| Crystal | Symmetry | System | Theory | Substitution energy [eV] |
|---|---|---|---|---|
| trigonal C5 Nb1 Si4 | P3m1 | Ta_Nb, sublattice concentration 1/7 | PBEsol | -0.15 |
| VNb2TaC4 | R-3m | Ge substituting for C (next to 3 Nb and 3 Ta), 1 in 16 | HSE06 | 4.33 |
| Mg6S5Se | C2/m | As substituting for Se, 1 in 6 | PBEsol | 2.86 |
| MgRh2Pt | P4/mmm | Cu substituting for Rh, 1 in 16 | PBEsol | 0.18 |
| tetragonal Co1 Ir1 Mo2 | P4/mmm | Ni_Co, sublattice concentration 1/8 | HSE06 | -0.64 |
| tetragonal Ca4 N1 Sn2 | I4_1/amd | C_N, sublattice concentration 1/4 | PBEsol | 3.22 |
| LiPd2 | Fd-3m | Cu substituting for Li, 1 in 8 | r2SCAN | 1.62 |
| Cu4ZnAl | C2/m | Cd substituting for Zn, 1 in 6 | r2SCAN+rVV10 | 0.74 |